First-principles data

Calculations on the point defect Ag_Hf in m-hafnia (net spin 0 μB at charge +1 and 1 μB at charge 0) with DD-r2SCAN (remark: one charge is never the lowest (negative U); from an extrapolated curve; such values missed their lab check) yield a ΔE_rel at q = +1, initial geometry q = 0 of 4.45 eV.